{"formula": "substitutional titanium on an ruthenium site in a-Ru72B28", "case": "mean value over the sites sampled", "xc": "PBEsol on r2SCAN geometries", "remark": "not checked against measurements; a learned potential made the glass; only 1 site gave a value; sites were chosen for an easy hop of the host's atom", "barrier to hop into a neighbouring Ru vacancy [eV]": 1.08}